First-principles data

Compound; Symmetry; System; Functional; Ionization potential (IP) [eV]
TaCaO₂N(100) surface; Pmc2₁, orthorhombic; terminated by CaO over O, from the bulk band edges; r²SCAN; 3.09
Ca4GeN4; P21/c; (100) surface, ending in Ca over N, from the bulk band edges; r²SCAN; 2.96
MnCu₂GeSe₄(010) surface; Pmn2₁, orthorhombic; terminated by 2 Se over 2 Cu, from the bulk band edges; HSE06; 5.59
B₂S₂O₉(001) surface; C2, monoclinic; terminated by O over SO, from the bulk band edges; HSE06; 10.78
V₂GaO₆(010) surface; Cm, monoclinic; terminated by V2GaO6 over V2GaO6, from the bulk band edges; r²SCAN+U; 5.49
MoSi₂O₆(100) surface; C2/c, monoclinic; terminated by 2 O over Si, from the bulk band edges; r²SCAN+U; 6.21
KZn(HPO₄)(H₂PO₄)·H₂O(110) surface; P-1, triclinic; terminated by H (out of HO) over H (out of HO), O (out of HO), K, O (out of HO) and H₂PO, from the bulk band edges; HSE06; 6.69
Zr2FePdBi2; I-42d; (001) surface, ending in Zr2Bi2 over FePd, from the bulk band edges; r²SCAN; 3.85
C₈H₈BF₂LiN₂O₄(010) surface; P2₁/m, monoclinic; terminated by N (out of ON) over C, 2 H, C, C, 2 H, 2 H, C, C, 2 H, C, ON, O, C, LiBF₂, C, O, ON, C, 2 H, C, C, 2 H, 2 H, C, C, 2 H, C, ON and O, from the bulk band edges; HSE06; 8.63
FeMg₂Na₂H₈(100) surface; Pbam, orthorhombic; terminated by 2 H over H, from the bulk band edges; HSE06; 5.46
ordered Mg₀.₇₅Cd₀.₂₅S(211) surface; P-43m, cubic; terminated by a half-occupied layer of Mg₂S₂ over MgCdS₂, from the bulk band edges; r²SCAN; 6.72
SnCdCu₂Se₂S₂(010) surface; Fmm2, orthorhombic; terminated by CdSnSe₂ over S, from the bulk band edges; r²SCAN; 5.29